LAK on r²SCAN geometries predicts that an In atom (bonded to 5 O at 2.08 to 2.28 Å) in amorphous indium gallium zinc oxide with an atomic ratio of In:Ga:Zn = 4:1:1 (sample 2, generated by quenching, no defect introduced) (remark: such values missed their lab check, which had only other elements; a learned potential made the glass; the sign means little, as η is near 1) has a C_Q (e²qQ/h) of ¹¹⁵In of -157 MHz. HSE06 on r²SCAN geometries gives an In atom (bonded to 5 O; 3.67 Å from the defect) at an O vacancy (charge +2; the missing O was bonded to 2 In and 1 Zn; nearest metals In at 2.6 Å, In at 2.6 Å, Zn at 2.9 Å, Ga at 3.1 Å and In at 3.5 Å) in amorphous indium gallium zinc oxide with an atomic ratio of In:Ga:Zn = 3:1:1 (remark: such values missed their lab check, which had only other elements; a learned potential made the glass; includes a lasting rearrangement of the glass) a C_Q (e²qQ/h) of ¹¹⁵In of 328 MHz.